Calculations on Pd15GaBi4 (P4/mmm) with DFT (r2SCAN) yield a colour CIELAB (L*) of 85, a colour CIELAB (a*) of 1, a colour CIELAB (b*) of 1 and a colour CIELAB (C*) of 1.